Computed values

compound & space group & system & observed & functional & K$_0$ [GPa] \\
\hline
rock salt titanium nitride & - & P = 10 GPa & TiN (cubic, Fm-3m) at ambient pressure: bulk modulus = 325 GPa & CHGNet 0.3.0 (machine-learned potential) & 320 \\
ordered InSe$_{0.5}$S$_{0.5}$ & P$\bar{3}$m1, no. 164 & - & - & r2SCAN+rVV10 & 30 \\